Computed values

Q: What does optB88-vdW on rev-vdW-DF2 geometries give for an ordered monolayer of the phosphonic acid C12H11O3P (R-PO(OH)2 → RPO3H* + ½ H2, R = biphenyl-4-yl) on bare Ru(0001) substrate (areal density 3.17 nm⁻², 1-molecule supercell) (remark: not checked against measurements; noisy by about 0.05 eV)?
A: The work function of the surface without the monolayer is 5.32 eV.